DFT results

With r2SCAN+rVV10, we obtain for the (010) surface of Ti4Fe2As3 [Amm2] (11.1 Å film) (remark: doubtful) a net moment of 0.43 μB per atom.